Compound, Symmetry, System, Theory, Result
Ga₃InSe₃S, "P3m1, #156", at 1 GPa, LDA+SOC, direction-averaged hole mass m_h (harmonic mean) 0.191 m_e
Rb2AgSbCl6, Fm-3m, -, TPSS, direction-averaged hole mass m_h (harmonic mean) 0.412 m_e
Mg₂CaSb₂, "P3̄m1, #164", -, DFT (PBE), direction-averaged hole mass m_h (harmonic mean) 0.213 m_e; G_Hill 25.88 GPa; Hill-averaged Young's modulus 63.84 GPa; elastic stiffness c11 78.17 GPa; elastic stiffness c12 27.31 GPa
Al₂PAs, "C2, #5", -, DFT (PBEsol), direction-averaged hole mass m_h (harmonic mean) 0.277 m_e